Computed values

compound, case, theory, remark, mean H-O ICOHP for added hydrogen bonded to 1 O [eV], "⟨ICOBI⟩(H–O), added H, CN_O = 1"
(0001)-oriented α-quartz SiO2 taken from a bare surface of siloxane bridges to a loading of 3.5 adsorbed HCl per nm², 1.44 nm² supercell, r2SCAN+rVV10, "a rebuilt layer, which a real surface needn't reach; from a provisional projection", -9.10, 0.78
surface obtained by adsorbing 0.9 HCl per nm² on the bare (101) face of anatase TiO2, 1.16 nm² supercell, r2SCAN+rVV10, from a provisional projection, -9.19, 0.75
"initially bare α-Al2O3(0001), after adsorbing 5.1 HBr per nm²", 1.37 nm² cell, r2SCAN+rVV10, from a provisional projection, -9.09, 0.76
rearranged OH-terminated amorphous InGaZnO4 after adsorption of 6.9 HCl/nm², 1.16 nm² supercell, r2SCAN+rVV10, "a rebuilt layer, which a real surface needn't reach; from a provisional projection; one patch of a glass that a learned potential made", -8.90, 0.72
bixbyite-type In2O3(111) with 5.1 HBr per nm² adsorbed on the clean surface, 1.78 nm² supercell, r2SCAN+rVV10, "a rebuilt layer, which a real surface needn't reach; from a provisional projection", -8.94, 0.74